DFT results

Crystal	Space group	Case	Method	Density of states within about 0.4 eV of the Fermi energy [states/eV per atom]
AgAl	P3m1	neutral interstitial hydrogen atom (H_i), 32-atom host supercell	DFT-PBEsol	0.331
NbWMoSi6	Imm2	-	LAK	0.218